Calculated properties

crystal, space group, functional, remark, magnetic moment [μB/atom], experiment
IrTaO4, C2/c, HSE06 hybrid DFT, -, 0.0, -
Fe3Co, P42/mmc, r2SCAN meta-GGA, -, 2.5, Fe3Co (phase not stated): saturation moment per atom 2.5 μB (approximate peak value of Fe-Co alloys near this composition)
orthorhombic ErAgSe2, P2_12_12_1, r2SCAN meta-GGA, 4f moments left out, 0.0, -
triclinic Sc7In3S12, P-1, DFT (PBEsol), -, 0.0, -